CoPt3 (R-3m), (11-20) surface, 6.8 Å film | HSE06 | total magnetic moment per atom 0.9 Bohr magnetons per atom
monoclinic Cu₂LaF₆ (C2/m) | HSE06 | total magnetic moment per atom 0.1 Bohr magnetons per atom
VCrIrSi (F-43m), (110) surface, 4.1 Å film | r2SCAN (remark: doubtful) | total magnetic moment per atom 0.5 Bohr magnetons per atom
orthorhombic Pt₅Mn (Cmmm) | HSE06 | total magnetic moment per atom 1.0 Bohr magnetons per atom
RuCoCu2 (P4/mmm), (110) surface, 8.8 Å film | r2SCAN | total magnetic moment per atom 0.9 Bohr magnetons per atom
tetragonal Ga₂FeSe₄ (I4̄2m) | HSE06 | total magnetic moment per atom 0.6 Bohr magnetons per atom
tetragonal Co₅NbSc₄ (P4/mmm) | HISS | total magnetic moment per atom 0.2 Bohr magnetons per atom
MoCs₂OF₅, slab cut parallel to the (100) plane, ~10 Å thick ({110} of the parent cubic lattice), outermost F replaced by Cl | vdW-DF-cx | total magnetic moment per atom 0.1 Bohr magnetons per atom